DFT results

r2SCAN on HSE06 geometries predicts that Ti on the Hf site adjacent to Sr on the Hf site in monoclinic HfO2 (charge -1, spin 1/2, about C1 symmetry, nucleus: O with 1 O at 2.12 Å and 3 Hf at 2.13 to 2.20 Å, with the most spin) (remark: this charge is never the stable one) has a quadrupole coupling eQVzz/h of ¹⁷O of -8.15 MHz and a net spin on the atom (in its Voronoi cell) of 0.558 electrons.